crystal & space group & case & theory & remark & result \\
\hline
amorphous oxide of In and Zn in the atomic ratio 5:1 & - & O atom (bonded to 2 In and 2 Zn; 3.73 Å from the defect) at interstitial H (charge -1; as a hydroxyl; nearest metals Zn at 2.5 Å, In at 2.6 Å, In at 2.9 Å, In at 2.9 Å and In at 3.0 Å) & r2SCAN & not checked against measurements; a learned potential made the glass; it may ionize in a larger cell; metals trap two of the electrons, and in HSE06 such forms are almost never as stable as charge +1; without the cell's charged background, about 0.2 eV higher per unit of positive charge; with the core hole its sign may differ & initial-state O 1s core-level shift (CLS) from the mean O binding energy in the defect-free film -0.27 eV; initial-state ΔBE(O 1s) vs. the same atom without the defect -0.02 eV \\
reaction HCOOH* → CHOH* + O* on Ir(211) precovered with 1.6 hfac per nm² & - & 1.82 nm² cell, hfac: hexafluoroacetylacetonate & rev-vdW-DF2 & - & transition-state O–C bond length for the bond being broken 1.90 Å; rigid-slab imaginary frequency at the first-order saddle point, given as a positive number 262 1/cm; net atomic Bader charges summed over the adsorbate in the transition state -0.38 e; ZPE correction to the forward barrier -0.03 eV \\
α-Al2O3 & R-3c & Mo on Al's site, charge 0, spin 3/2, about C3 symmetry, nucleus: Al with 6 O at 1.84 to 2.02 Å, 2.7 Å from the atom with the most spin & PBEsol on HSE06 geometries & - & e²qQ/h of ²⁷Al 3.53 MHz; local spin population from Voronoi analysis 0.008 electrons \\
ordered GeSe$_{0.75}$S$_{0.25}$ & No. 2 & tin substituting for selenium, alloy with ordered site occupancy, 2i crystallographic site with 3 adjacent germanium atoms, 2.57 Å away on average & r2SCAN+rVV10 & - & distance between Sn and its nearest neighbor Ge in the +4 charge state 2.71 Å; magnitude of the Sn displacement from its lattice site for defect charge +4 1.72 Å; distance between Sn and its nearest neighbor Ge in the +2 charge state 2.68 Å; magnitude of the Sn displacement from its lattice site for defect charge +2 0.70 Å; distance between Sn and its nearest neighbor Ge in the 0 charge state 2.69 Å; magnitude of the Sn displacement from its lattice site for defect charge 0 0.19 Å \\